Calculated properties

## amorphous InGaZnO4 (cooled at 270 K/ps), O atom (bonded to 1 In, 1 Ga and 1 Zn at 1.91 to 2.08 Å), defect-free, quenched sample 5
HSE06 on r2SCAN geometries results
remark: such values missed their lab check; a learned potential made the glass
electric quadrupole coupling constant C_Q of the O-17 nucleus: -3.74 MHz

## amorphous SiO2 with 4.1 OH per nm², reaction O-H* + O-W(NtBu)2(NMe2)* → (O)2W(NtBu)2* + HNMe2 (later ligand exchange; following O-H* + W(NtBu)2(NMe2)2 → O-W(NtBu)2(NMe2)* + HNMe2; the grafted W is bonded to one O of the surface), 1.45 nm² cell
r2SCAN+rVV10 results
remark: not checked against measurements; may be largely strain; one patch of a glass that a learned potential made
net reaction energy to the desorbed, separated products: 0.76 eV
reaction energy ΔE before by-product desorption, products adsorbed: -0.01 eV
E_des of the gaseous product: 0.77 eV